r2SCAN+U shifted to the HSE06 gap run on CrTiSnO6 (P42nm) finished: theoretical onset above band gap = 0.01 eV, onset of direct absorption at 10 per μm = 2.63 eV, direct absorption at 589 nm = 3.0 per μm, efficiency of an ideal solar cell 0.5 μm thick by direct absorption = 24.5 %
DFT (r2SCAN) run on RbAcTiO4 (P21/m) finished: electron density of states mass = 0.71 m_e, effective density of conduction states at 300 K = 1.5e+19 per cm³, distance to the next conduction band = 0.92 eV, hole mass = 7.4 m_e, hole density of states mass = 12 m_e, effective density of valence states at 300 K = 1.1e+21 per cm³
DFT (r2SCAN) run on Tutton salt Cs2Cu(SO4)2·6H2O finished: nearest neighbours (H–O) = 0.98 Å, nearest neighbours (S–O) = 1.47 Å, nearest neighbours (Cu–O) = 1.96 Å, nearest neighbours (Cs–O) = 3.09 Å
DFT (r2SCAN) run on La4Ni3Pb4 (R3, No. 146) finished: bulk modulus = 53 GPa
r2SCAN shifted to the HSE06 gap run on La2MgZnSe5 (Cmc21, No. 36) finished: refractive index at 589 nm (along a) = 3.03, refractive index at 589 nm (along b) = 2.99, refractive index at 589 nm (along c) = 3.04
r2SCAN with spin–orbit coupling run on GaAlSe3 (Cmc21) finished: valence spin splitting = 0.00 meV, conduction spin splitting = 0.00 meV
r2SCAN+rVV10 run on ZrCl3 (C2/m, No. 12) finished: shear modulus = 10.9 GPa, Poisson ratio = 0.28, density = 3.23 g/cm³, hydrostatic bulk modulus = 17.2 GPa, universal anisotropy index = 3.2, bulk over shear modulus = 1.90; vs experimental value: ZrCl3 (phase not stated): density = 3 g/cm³ (291 K)
r2SCAN+U run on NaLi2Co(CO3)(PO4) (P21, No. 4) finished: volume = 11 Å³/atom
DFT (r2SCAN) run on La3Ni8Al (R3m) finished: electrons per atom (filled shells, La 5d) = 2.7, band centre from the Fermi level (filled shells, La 5d) = -2.96 eV, electrons per atom (filled shells, La 4f) = 0.3, band centre from the Fermi level (filled shells, La 4f) = -1.93 eV, electrons per atom (filled shells, Ni 3d) = 8.8, band centre from the Fermi level (filled shells, Ni 3d) = -1.92 eV
DFT (r2SCAN) run on La2RhPd (P21/m, No. 11) finished: interband ε2 (0.5 eV) = 20, interband ε2 (0.75 eV) = 16, interband ε2 (1 eV) = 21, interband ε2 (1.25 eV) = 22, interband ε2 (1.5 eV) = 20, interband ε2 (2 eV) = 23
DFT (r2SCAN) run on Hf2(CN2)N2 (P-3m1, No. 164) finished: mean electron effective mass = 0.90 m_e
DFT (r2SCAN) run on CaZn2Sn2 (C2/m, No. 12) finished: absorption of a small sphere in water (400 to 700 nm) = 8.9 μm²/μm³, absorption of a small sphere in water (700 to 1350 nm) = 2.2 μm²/μm³
DFT (r2SCAN) run on Pd8SiBi2 (C2/m, No. 12) finished: electrons per atom (filled shells, Pd 4d) = 9.4, band centre from the Fermi level (filled shells, Pd 4d) = -2.91 eV, electrons per atom (filled shells, Si 3p) = 2.6, band centre from the Fermi level (filled shells, Si 3p) = -4.39 eV, electrons per atom (filled shells, Bi 6s) = 1.7, band centre from the Fermi level (filled shells, Bi 6s) = -11.56 eV
DFT (r2SCAN) run on LaCu2Al4Si (Pmm2, No. 25) finished: mean interband ε2 from 800 to 2500 nm = 37
DFT (r2SCAN) run on Tc2Al (I4/mmm, No. 139) finished: states at the Fermi level per eV per atom of its element (Tc 4d) = 0.72, states at the Fermi level per eV per atom of its element (Al 3p) = 0.12
DFT (r2SCAN) run on Au4SnSb (P1, No. 1), 121Sb Mössbauer parameters finished: isomer shift against InSb (Sb) = -1.97 mm/s, quadrupole coupling (Sb) = 3.45 mm/s, field gradient Vzz (Sb) = -7.86 ×10²¹ V/m², field gradient's asymmetry (Sb) = 0.10
DFT (r2SCAN) run on ZnPdO3 (R-3, No. 148) finished: electrons per atom (filled shells, Zn 3d) = 9.9, band centre from the valence band top (filled shells, Zn 3d) = -4.80 eV, electrons per atom (filled shells, Pd 4d) = 7.9, band centre from the valence band top (filled shells, Pd 4d) = -3.77 eV, electrons per atom (filled shells, O 2p) = 5.0, band centre from the valence band top (filled shells, O 2p) = -3.36 eV
DFT (r2SCAN) run on YCu6In6 (Immm, No. 71) finished: states at the Fermi level per eV per atom of its element (Y 4d) = 0.53, states at the Fermi level per eV per atom of its element (Cu 3d) = 0.062, states at the Fermi level per eV per atom of its element (In 5s) = 0.046, states at the Fermi level per eV per atom of its element (In 5p) = 0.22
DFT (r2SCAN) run on CsBiPdF6 (Cm, No. 8) finished: volume = 20 Å³/atom
hybrid DFT (HSE06) run on CoFeAlO4 (P41, No. 76) finished: sizes of the largest moments within atomic spheres (Fe) = 4.04 μB, sizes of the largest moments within atomic spheres (Co) = 2.64 μB, sizes of the largest moments within atomic spheres (O) = 0.21 μB
DFT (r2SCAN) run on Y2Pd5In (I4mm, No. 107) finished: colour CIELAB (L*) = 76, colour CIELAB (a*) = 1, colour CIELAB (b*) = -1, colour CIELAB (C*) = 1
r2SCAN+rVV10 run on Hf2TiSe6 (C2/m) finished: gap slope with pressure = -83.5 meV/GPa, theoretical gap slope with log volume = 2.32 eV, theoretical least direct gap slope with log volume = 1.79 eV, hydrostatic bulk modulus = 27.8 GPa
DFT (r2SCAN) run on Zn2Ga3Al (P21/m) finished: nearest neighbours (Zn–Ga) = 2.51 Å, nearest neighbours (Ga–Ga) = 2.64 Å, nearest neighbours (Ga–Al) = 2.65 Å
DFT (r2SCAN) run on Y3RuAl3Sn2 (P-62m, No. 189) finished: states at Fermi level with spin-orbit coupling = 0.29 per eV per atom
DFT (r2SCAN) run on Ca3Cu2Zn9 (Immm, No. 71) finished: nearest neighbours (Zn–Zn) = 2.50 Å, nearest neighbours (Cu–Zn) = 2.52 Å, nearest neighbours (Ca–Zn) = 2.99 Å
DFT (r2SCAN) run on Nb3Ni4Ge4 (Immm, No. 71) finished: mean Bader basin volume (Nb) = 14.4 Å³, mean Bader basin volume (Ni) = 12.1 Å³, mean Bader basin volume (Ge) = 15.6 Å³
DFT (r2SCAN) run on Ca2AgIn5 (Cmcm, No. 63) finished: nearest neighbours (Ag–In) = 2.69 Å, nearest neighbours (In–In) = 2.92 Å, nearest neighbours (Ca–In) = 3.29 Å
DFT (r2SCAN) run on Y3Au4Zn2 (Amm2, No. 38) finished: elastic constant (C11) = 115 GPa, elastic constant (C12) = 85.6 GPa, elastic constant (C13) = 86.1 GPa, elastic constant (C22) = 141 GPa, elastic constant (C23) = 75.7 GPa, elastic constant (C33) = 138 GPa
DFT (r2SCAN) run on CaTiAs2 (R-3m, No. 166) finished: colour CIELAB (L*) = 65, colour CIELAB (a*) = 3, colour CIELAB (b*) = -7, colour CIELAB (C*) = 8
r2SCAN+rVV10 run on Zn3I2Cl4 (P-4m2, No. 115) finished: hole mass (in the ab plane) = 0.60 m_e
r2SCAN+rVV10 run on HoPo (Fm-3m, No. 225) finished: colour CIELAB (L*) = 56, colour CIELAB (a*) = 22, colour CIELAB (b*) = 8, colour CIELAB (C*) = 23
r2SCAN with spin–orbit coupling run on Cs2PbZnBr6 (Fm-3m, No. 225) finished: valence spin splitting = 0.00 meV, valence spin splitting coefficient α = 0.00 eV Å, conduction spin splitting = 0.00 meV, conduction spin splitting coefficient α = 0.00 eV Å